DFT results

| Formula | Space group | Functional | Calculated Eg^dir [eV] | measured |
|---|---|---|---|---|
| trigonal LuAgTe₂ | No. 156 | r²SCAN+rVV10 | 2.11 | - |
| rock-salt AgBr | Fm-3m | hybrid DFT (HSE06) | 3.77 | AgBr (phase not stated): smallest direct gap = 4.44 eV (4.2 K, exciton peak plus binding energy, optical absorption) |
| Ba5Po3F4 | P4/mmm | hybrid DFT (HSE06) | 2.17 | - |
| monoclinic NaCrTiO₄ | No. 13 | DFT (r2SCAN) | 2.15 | - |